First-principles data

Q: What does HSE06 give for trigonal thallium hexafluorogermanate (Tl2GeF6) [P-3m1]?
A: The calculated band gap is 6.0 eV.

Task: estimate the r2SCAN result for Pt5PbSi [P4/mmm].
Answer: interband part of Im ε(ω) at a photon energy of 3 eV 17 and interband part of Im ε(ω) at a photon energy of 5 eV 7.7

Q: What does r2SCAN give for Ag2MgAlS4 [I-4]?
A: The NN Al–S separation is 2.25 angstrom, the NN Mg–S separation is 2.45 angstrom and the NN Ag–S separation is 2.52 angstrom.

Q: What does r2SCAN+rVV10 shifted to the HSE06 gap give for monoclinic RbHg3Br7 [C2/m]?
A: The direct-transition absorption onset at α = 1 × 10⁴ cm⁻¹ is 3.02 eV, the calculated E_onset − E_g is 0.28 eV, the direct-transition absorption onset at α = 10 × 10⁴ cm⁻¹ is 3.73 eV, the direct absorption coefficient at 589 nm is 0.00 per μm and the ideal solar cell efficiency for a 0.5 μm thick absorber with direct absorption only is 4.3 %.

Task: estimate the r2SCAN result for hexagonal Eu2PtSi3 [P6/mmm].
Answer: optical dielectric constant (real part, 633 nm) 6.0 and absorptive part ε_2 of the complex permittivity for 633 nm light 11

Task: estimate the r2SCAN+rVV10 result for triclinic C10H10BCl3CuF4N2S2 [P-1].
Answer: calculated smallest valence-to-conduction band separation at the same k-point 1.34 eV

Task: estimate the r2SCAN+rVV10 shifted to the HSE06 gap result for rhombohedral DyHI2 [R3m] (remark: 4f levels left out).
Answer: direct-transition absorption onset at α = 1 × 10⁴ cm⁻¹ 4.01 eV, calculated E_onset − E_g 0.35 eV, direct-transition absorption onset at α = 10 × 10⁴ cm⁻¹ 4.08 eV, direct absorption coefficient at 589 nm 0.00 per μm and ideal solar cell efficiency for a 0.5 μm thick absorber with direct absorption only 0.0 %

Q: What does r2SCAN+SOC give for orthorhombic Cs2AuH [Cmcm]?
A: The hole-band spin splitting is 0.00 meV, the valence-band spin-splitting coefficient α is 0.00 eV Å, the spin-orbit-induced spin splitting in the conduction band is 0.00 meV and the spin-splitting strength α in the conduction band is 0.00 eV Å.

Q: What does r2SCAN give for tetragonal Fe3Pd12Ga [P4/mmm]?
A: The main component V_zz of the EFG tensor at Ga is -0.13 ×10²¹ V/m², the asymmetry parameter of the electric field gradient at Ga is 0.00, the Ga quadrupolar coupling constant C_Q (absolute value) is 0.552 MHz and the highest nuclear quadrupole resonance frequency of gallium is 0.276 MHz.

Task: estimate the r2SCAN+rVV10 result for RbPdUS3 [Cmcm].
Answer: energy separation to the next valence band of the same spin 0.00 eV

Task: estimate the r2SCAN+rVV10 result for monoclinic Li2SrThCl8 [P2/m].
Answer: effective electron mass at 21° to the a* axis 26 m0

Task: estimate the r2SCAN+rVV10 result for monoclinic PtTe4Cl [C2/m].
Answer: atomic volume 29 Å3/atom

Task: estimate the r2SCAN result for orthorhombic YbNiC2 [Amm2].
Answer: unscreened Drude plasma frequency ħω_p 2.42 eV, minimum Drude plasma frequency over polarization directions 1.04 eV, position of the lowest plasmon resonance 17.06 eV, solar absorptance of an opaque sample 60 %, luminous transmittance of a 10 nm thick film 38 % and hyperbolic bandwidth 0.49 eV

Task: estimate the r2SCAN result for BaIrZn2Ga [P4/mmm].
Answer: interband part of Im ε(ω) at a photon energy of 0.5 eV 0.91, interband part of Im ε(ω) at a photon energy of 0.75 eV 1.2, interband part of Im ε(ω) at a photon energy of 1 eV 2.1, interband part of Im ε(ω) at a photon energy of 1.25 eV 3.3, interband part of Im ε(ω) at a photon energy of 1.5 eV 4.9 and interband part of Im ε(ω) at a photon energy of 2 eV 7.8

Task: estimate the r2SCAN result for MnPa4O10 [I4/m].
Answer: logarithmic volume derivative of the magnetic moment 0.34 and bulk modulus 196 GPa

Q: What does r2SCAN+rVV10 give for Ba2ZnSb2 [Ibam]?
A: The pressure coefficient of the band gap dE_g/dP is -26.8 meV/GPa, the calculated slope of E_g versus the natural logarithm of volume is 0.98 eV, the calculated change in the smallest direct energy gap per unit volumetric strain is 1.28 eV and the bulk modulus is 36.6 GPa.

Q: What does r2SCAN give for orthorhombic CoIr [Pmmn]?
A: The average QTAIM atomic volume of Co is 10.1 Å3 and the average QTAIM atomic volume of Ir is 15.3 Å3.

Task: estimate the r2SCAN result for cubic NbRuRhGa [F-43m].
Answer: Drude plasma energy ħΩ_p 2.93 eV, root-mean-square Fermi velocity 2.78 ×10⁵ m/s, bulk resistivity × electron mean free path 17.6 ×10⁻¹⁶ Ω m² and degree of spin polarization of the current 63 %

Q: What does r2SCAN give for LaAl5 [P6/mmm]?
A: The unscreened Drude plasma frequency ħω_p is 6.04 eV, the minimum Drude plasma frequency over polarization directions is 5.67 eV, the position of the lowest plasmon resonance is 13.59 eV, the plasmonic FOM (−Re ε/Im ε) at 633 nm is 0.52, the solar absorptance of an opaque sample is 27 % and the luminous transmittance of a 10 nm thick film is 14 %.

Task: estimate the r2SCAN+rVV10 result for Sr2ZnAs [Amm2].
Answer: NN Zn–As separation 2.76 angstrom, NN Sr–As separation 3.23 angstrom and NN Sr–Zn separation 3.24 angstrom

Task: estimate the HSE06 result for Ba6SbAs2P [P21/c].
Answer: calculated band gap 1.4 eV

Task: estimate the r2SCAN result for YVB4 [Pbam] (remark: metallic, and in good metals electrons carry most of the heat).
Answer: κ_e at 300 K (Wiedemann–Franz, PBEsol) 18 W m⁻¹ K⁻¹, ratio of bulk to shear moduli (K/G) 1.05, P-wave velocity V_P 9.79 km s⁻¹, shear-wave speed c_s 6.34 km s⁻¹, mean sound velocity v_m 6.96 km s⁻¹, Θ_D 962 K and κ_ph,min 2.7 W m⁻¹ K⁻¹

Q: What does r2SCAN give for orthorhombic TbOsB2 [Pnma]?
A: The Drude plasma energy ħΩ_p is 1.88 eV, the root-mean-square Fermi velocity is 2.14 ×10⁵ m/s, the bulk resistivity × electron mean free path is 32.4 ×10⁻¹⁶ Ω m², the minimum plasma frequency is 1.66 eV, the ħω_p (max) is 2.07 eV and the ρλ along the most favorable axis is 27.9 ×10⁻¹⁶ Ω m².

Task: estimate the r2SCAN result for rhombohedral Ti3Sb2(PO4)6 [R3].
Answer: atomic volume 13 Å3/atom